Calculated properties

Ge2 O8 Si1 Sn1 (P2)
functional: DFT-HSE06
remark: doubtful: it includes the strain energy of another functional's geometry
energy of mixing from SnGe3O8 and SnSi3O8 in the P2 structure: -7.011 meV/atom